Computed values

[r2SCAN] Ni3Ga7 (Im-3m): Im ε_inter at ħω = 3 eV = 21, Im ε_inter at ħω = 5 eV = 9.9
[r2SCAN] KAlH2 (Cmcm): m_e* (DOS) = 0.50 m_0, effective density of states at the conduction band edge at room temperature = 9e+18 cm⁻³, gap to the next-higher conduction band = 0.73 eV, m_h = 0.37 m_0, m*_DOS,h = 5.9 m_0, effective density of states in the valence band at room temperature = 3.6e+20 cm⁻³
[r2SCAN] Ca3Au7Sn4 (Imm2): density of states at the Fermi level with spin-orbit coupling = 0.36 per eV per atom
[r2SCAN] Li5URh6 (Cmmm): V/N = 13.3 Å³ per atom
[HSE06] K4Cu3MgF12 (Cmmm): largest unsigned sphere-projected magnetic moment among copper sites = 0.86 μ_B
[r2SCAN] Pd2PtSn4 (C2/m): spectral extent of optical hyperbolicity = 0.00 eV, ⟨ε_2^inter⟩ (800–2500 nm) = 44
[r²SCAN+rVV10] MnSbSe2Br (Pnma): VB1–VB2 splitting in the spin channel of the VBM = 0.02 eV
[r²SCAN+rVV10] CsMnSbS3 (Cmcm): effective mass of electrons = 0.20 m_0
[r²SCAN+rVV10] CsNaB2Br8 (P-3): V/N = 28.8 Å³ per atom
[r²SCAN with spin–orbit coupling] Li2OsO5 (Cc): energy separation of the spin-split valence bands = 0.00 meV, conduction band spin-splitting energy = 32 meV
[r²SCAN+rVV10] CsBiSeS (R3m): m_h* (ab plane) = 0.84 m_0, c-axis hole effective mass = 1.9 m_0
[r2SCAN] alpha-calcium borohydride (Fddd): valence-band separation E_v1 − E_v2 = 0.00 eV
[r2SCAN] gadolinium molybdate (Gd2Mo3O12) (P-42_1m): principal component of the electric field gradient at the gadolinium site = -10.5 ×10²¹ V/m², Gd quadrupolar asymmetry parameter η_Q = 0.02, magnitude of e²qQ/h at the Gd site = 321 MHz, highest Gd NQR frequency = 161 MHz
[r²SCAN+rVV10] Au5Bi2Sb2 (C2/m): density of electronic states at ε_F = 0.36 per eV per atom
[r2SCAN] Ag2AuZnGa (P2_1/m): density of electronic states at ε_F = 0.27 per eV per atom
[r2SCAN] LiCdPO4 (Pnma): mean Bader effective charge Q_B of Li = 0.91 e, mean Bader effective charge Q_B of Cd = 1.43 e, mean Bader effective charge Q_B of P = 3.85 e, mean Bader effective charge Q_B of O = -1.55 e
[r²SCAN shifted to the HSE06 gap] Pm2Be2GeO7 (P-42_1m) (remark: 4f levels left out): photon energy hν at the 1 per micron onset of direct absorption = 6.35 eV, calculated absorption threshold measured from the band-gap energy = 0.07 eV, photon energy hν at the 10 per micron onset of direct absorption = 6.94 eV, α_dir(589 nm) = 0.00 per μm, ideal solar cell efficiency for a 0.5 μm thick absorber with direct absorption only = 0.0 %
[r²SCAN+rVV10] Cs2BaPb2S4 (C2/m): conduction-band effective mass along b = 0.21 m_0, m_e* at 8° from the ab-plane normal = 0.81 m_0, conduction-band effective mass at 8° from the a axis = 3.2 m_0
[r2SCAN] Ac2O2Se (P-3m1): elastic stiffness C11 = 142 GPa, elastic stiffness C12 = 63.2 GPa, elastic stiffness C13 = 59.0 GPa, elastic stiffness C33 = 150 GPa, elastic stiffness C44 = 55.0 GPa, elastic stiffness C14 = -7.6 GPa
[HSE06] Na3AuS2 (R-3c): calculated lowest direct bandgap = 3.97 eV, calculated E_g (with SOC) = 3.43 eV, calculated minimum vertical band gap in the presence of SOC = 3.87 eV
[r²SCAN+U] TlLa2NiO6 (P2_1/c): V/N = 13.4 Å³ per atom
[r2SCAN] ScInSn (Cmcm): bare Drude plasma energy = 4.79 eV, lowest bare plasma energy over all polarisations = 4.09 eV, lowest-energy plasmon = 13.40 eV, plasmonic quality factor −ε_1/ε_2 at 633 nm = 0.14, absorptance averaged over the solar spectrum in the opaque limit = 37 %, T_vis of a 10 nm film = 20 %
[r2SCAN] Y5RhPt2 (Pbam): resistivity–mean free path product along the worst axis = 34.2 ×10⁻¹⁶ Ω m²
[r2SCAN] Ba2Ag3AlGe4 (P-4m2): Ge 4s PDOS per atom integrated over occupied states = 1.6, E_F-referenced center of mass of the occupied Ge 4s partial DOS = -8.23 eV, Ge 4p PDOS per atom integrated over occupied states = 3.3, E_F-referenced center of mass of the occupied Ge 4p partial DOS = -2.52 eV
[r2SCAN] Ta2VGa2 (P4/mbm): mean Bader basin volume V_Bader of Ta = 16.5 Å^3, mean Bader basin volume V_Bader of V = 12.7 Å^3, mean Bader basin volume V_Bader of Ga = 16.4 Å^3
[r2SCAN] Co2TaGa (Fm-3m): mean Bader basin volume V_Bader of Co = 12.8 Å^3, mean Bader basin volume V_Bader of Ta = 13.4 Å^3, mean Bader basin volume V_Bader of Ga = 12.6 Å^3
[r²SCAN+U] Cs2Co(SO4)2·6H2O (P21/c): Cs 5p PDOS per atom integrated over occupied states = 6.0, occupied Cs 5p band centre relative to the VBM = -6.35 eV, Co 3d PDOS per atom integrated over occupied states = 7.2, occupied Co 3d band centre relative to the VBM = -1.93 eV, H 1s PDOS per atom integrated over occupied states = 0.4, occupied H 1s band centre relative to the VBM = -7.56 eV
[r²SCAN+rVV10] boron trifluoride (BF3) (P2_1/c): B 2p PDOS per atom integrated over occupied states = 0.8, occupied B 2p band centre relative to the VBM = -3.69 eV, F 2p PDOS per atom integrated over occupied states = 5.5, occupied F 2p band centre relative to the VBM = -2.12 eV
[r2SCAN] Ca3AlP3 (Cmce): convex hull distance ΔE_hull = 23 meV/atom, E_coh = 4.11 eV atom⁻¹, calculated density = 2.44 g/cm³
[r2SCAN] Ta2Nb5Co6 (R-3m): resistivity–mean free path product along the worst axis = 26.9 ×10⁻¹⁶ Ω m²
[r2SCAN] CaNi2Ga9 (P6/mmm): mean Bader basin volume V_Bader of Ca = 16.0 Å^3, mean Bader basin volume V_Bader of Ni = 13.5 Å^3, mean Bader basin volume V_Bader of Ga = 18.0 Å^3
[r2SCAN] Zr3Co8Al (P3m1): V/N = 13.5 Å³ per atom